Calculated properties

Mn3TaO6 in P1 was studied in r2SCAN+U, where its largest atomic moment equals 4.15 μB, its magnetisation equals 0.41 T and its lead of parallel spins over the best other order equals -24 meV per magnetic atom.